Simulation summary

Q: What does DFT-r2SCAN give for the Cr$_2$FeS$_4$ (100) surface (space group C2/m) (top layer Cr, then 2 S)?
A: The work function is 5.9 eV.